Within r2SCAN meta-GGA, ZnCd₃Se₄ (Amm2) is found to have a strong-absorption onset (α = 10 μm⁻¹) of 2.949 eV, an index of refraction n for 193 nm light of 2.164 and an Im(ñ) at 193 nm of 1.596.
Within DFT (PBEsol), a neutral Sn-on-Se antisite (next to 3 In and 1 Mg) in MgSnIn4Se8 (R3m) (28-atom cell) is found to have a density of states within about 0.4 eV of the Fermi energy of 0.296 states/eV per atom.
Within DFT-LDA, a neutral C vacancy (site 3 of 3) in Ge7Si2C3 (Cm) (36-atom cell, from the pure elements) (remark: doubtful: it includes the strain energy of another functional's geometry) is found to have a ΔE_f of -0.61 eV.
A free-standing 2D crystal of bismuth sulfobromide (BiSBr) (P2₁/m) (5-layer) was studied in rVV10, where its E_vac − E_CBM equals 5.28 eV.
An As dopant on a Se site in RbFeSe₂ (C2/c) (1 of 16 replaced) was studied in HSE06 hybrid DFT, where its theoretical widest band gap in the vicinity of the Fermi level equals 1.033 eV, its theoretical highest occupied to lowest unoccupied eigenvalue gap equals 1.033 eV, its cell spin magnetic moment equals 1 Bohr magnetons and its maximum spin magnetic moment on a single atom equals 3.739 Bohr magnetons.
a V₈Co(110) slab (I4/mmm) (slab thickness = 18.5 Å) was studied in r2SCAN meta-GGA, where its workfunction equals 4.92 eV.
Within PBEsol+DMFT, D03 Fe₃Ge is found to have a largest local d moment surviving at long times in the paramagnet of 2.401 Bohr magnetons and a largest instantaneous d-electron local moment of 2.645 Bohr magnetons.
Within DFT (PBEsol), neutral interstitial B in ScRhZn₄ (F-43m) (relative to the pure elements, supercell of 24 atoms) is found to have a ΔE_f of 2.73 eV.
Within r2SCAN meta-GGA, CoAu5 (P4/mmm) is found to have a lowest zone-center optical phonon frequency (negative if imaginary) of 34.82 cm⁻¹.
Within r²SCAN+D3(BJ), a neutral Te-on-S antisite (site 3 of 3) in Mo3ReS6Te2 (Pmm2) (24-atom cell) is found to have a mean outward relaxation of the nearest neighbours around the defect of 0.069 angstrom and a largest displacement magnitude among host-lattice atoms of 0.111 angstrom.
Within DFT (PBEsol), neutral interstitial Se in Cr₄GeSe₈ (F-43m) (periodic cell with 26 atoms) is found to have a density of states within about 0.4 eV of the Fermi energy of 0.343 states/eV per atom, a spin polarisation near the Fermi level of 50.46 %, a cell spin magnetic moment of 21.15 Bohr magnetons and a maximum spin magnetic moment on a single atom of 2.766 Bohr magnetons.
Within HSE06 hybrid DFT, Ba₂InGa₃O₈ (R-3m) (remark: doubtful: it includes the strain energy of another functional's geometry) is found to have an enthalpy of mixing ΔH_mix from the Fd-3m end members BaIn₂O₄ and BaGa₂O₄ of 0.776 meV/atom.
A free-standing 2D crystal of LaH₂I (P-3m1) (1-layer-thick film) was studied in N12-SX, where its theoretical direct band gap equals 3.488 eV and its hole eff. mass (directional harmonic avg.) equals 0.901 mₑ.
A neutral Se vacancy (7-fold site) in Na₆CoSe₄ (P6₃mc) (periodic cell with 44 atoms) was studied in AM05 (remark: doubtful: the moment doesn't fit the electron count, so bands are partly filled on this k-mesh), where its cell spin magnetic moment equals 10.11 Bohr magnetons and its maximum spin magnetic moment on a single atom equals 2.194 Bohr magnetons.
Within HSEsol, a P dopant on a Bi site in indium bismuthide (InBi) (P4/nmm) (1 of 16 replaced) is found to have a density of states within about 0.4 eV of the Fermi energy of 0.242 states/eV per atom.
The (100) surface of V10Mn (C2/m) (6.9 Å film) was studied in DFT-LDA, where its workfunction equals 4.20 eV.